WCl5/a-HfO2 (6.7 F nm⁻²), undissociated, 0.84 molecules/nm² by r2SCAN+rVV10 (remark: one small patch, and a learned potential made the glass; the surface is metastable, as it has a lower form; a bond of the surface opens) → d_min(Cl_ads-Hf_surf) 2.58 angstrom, d_min(W_ads-O_surf) 1.79 angstrom, largest change in W–Cl bond distance upon adsorption 0.327 angstrom